Simulation summary

compound  case  theory  remark  result
amorphous Ta3N5  reaction Ta-N + HBr → Ta-Br + H-N of one molecule with one Ta-N bond, at one 2.06 Å bond picked for a low transition state, with the attacked Ta bonded to 6 N, and the leaving N to 3 Ta at angles of 103° and 119° to the bond, in the product  r2SCAN+rVV10  a learned potential made the glass; other bonds change too; the molecule falls apart with no barrier; the attacked bond doesn't fully break  distance from the attacked Ta to the leaving N 2.37 Å; distance from the attacked Ta to the molecule's Br 2.84 Å; distance from the molecule's Br to the transferred H 2.27 Å; distance from the leaving N to the transferred H 1.03 Å
initially bare amorphous HfO2, then modified (O replaced by 2 F: 2.5 per nm²)  recoil ejection of HfF from the surface, kick along the outward normal to the group HfF as a whole with ligands that it shared with its neighbours, which has 3 Hf-O, 3 Hf-F and 1 F-Hf bonds to the surface and whose Hf lies 2.83 Å below the highest atom, 1.19 nm² cell at 0 K  r2SCAN molecular dynamics  not checked against measurements; may be off, as the trajectory didn't conserve energy well; a learned potential made the glass  outward kinetic energy left to the HfF4 once it has escaped (estimated after a recoil of 17.96 eV) 0.66 eV
threefold-coordinated N with a dangling bond (bonded to two Ga and one Al) near Si3N4/Al0.25Ga0.75N interfaces on polar Al0.25Ga0.75N faces  N-face Al0.25Ga0.75N(000-1)/Si3N4, interface no. 2, 1.0 Å on the Al0.25Ga0.75N side  HSE  one site in one model; a metastable level; the defect moves or rebonds away from this site; a nearby site is lower; a lower state of another sort isn't counted; involves a charge at which the stack's own anions bond to each other; this method failed its lab check on Si and SiC  transition level above valence band of Al0.25Ga0.75N (+1/0) 2.13 eV; transition level below conduction band of Al0.25Ga0.75N (+1/0) 1.60 eV; transition level above valence band of amorphous Si3N4 (+1/0) 1.65 eV; transition level below conduction band of amorphous Si3N4 (+1/0) 2.80 eV
a-In-Ga-O (cation ratio In:Ga = 2:1)  O atom (bonded to 2 In and 1 Ga; 2.96 Å from the defect) at an O vacancy holding two H (charge +2; as one H on metal and a hydroxyl; the missing O was bonded to 2 In and 1 Ga; nearest metals Ga at 1.9 Å, In at 2.2 Å, In at 2.2 Å, In at 3.4 Å and In at 3.7 Å)  HSE06 on r2SCAN geometries  such values missed their lab check; a learned potential made the glass  quadrupole coupling C_Q of ¹⁷O 5.10 MHz